First-principles data

- ordered Hf0.5Zr1.5C(0001) slab [P-3m1, #164]: r2SCAN workfunction 3.9 eV